DFT results

Crystal	Case	Theory	Remark	Result
Hf at the fcc Rh Σ5 (210)[001] symmetric tilt GB	on the most open Rh site of the GB, 1 solute/0.81 nm²	r2SCAN	this method missed its lab check	segregation energy from a substitutional site in bulk Rh (negative if bound) -0.45 eV
Ti at the coincidence interface of Rh(111) with two sheets of graphene	solute on the most open Rh site, 0.81 nm² per solute atom, 13:16 surface-cell match, 13.9° rotation, graphene strain -1.6% and -1.6%	r2SCAN+rVV10	not checked against measurements; an idealized interface, with no sites tried inside the graphene	segregation energy from a substitutional site in bulk Rh (negative if bound) 0.27 eV
Cr at the Rh(111)/α-quartz SiO2(0001) coincidence interface with O-terminated SiO2	area per solute 0.81 nm², supercell with 13:4 surface cells, rotation angle 13.9°, in-plane strains in SiO2 of -1.5% and -1.5%	RPBE	not checked against measurements; an idealized interface, with no sites tried inside the SiO2	segregation energy from a substitutional site in bulk Rh (negative if bound) (most stable site) -1.88 eV
Mg at the coincidence interface of Rh(111) with N-terminated TiN(111)	one solute atom per 1.00 nm², matched at 16:13 surface cells, rotated by 13.9°, TiN strained by -0.4% and -0.4%	r2SCAN	not checked against measurements; an idealized interface, with no sites tried inside the TiN	segregation energy from a substitutional site in bulk Rh (negative if bound) (most stable site) -1.13 eV